Simulation summary

Ca₃HgTl in Pmc2₁, No. 26 / r²SCAN / crystal density: 5.63 g/cc / E_compound − E_competing phases: 27 meV atom⁻¹ / atomization energy per atom: 2.24 eV per atom / electronic density of states at the Fermi level N(E_F): 0.61 per eV per atom
NiUO₄ in Imma, No. 74 / r2SCAN+U / crystal density: 8.24 g/cc / E_compound − E_competing phases: 10 meV atom⁻¹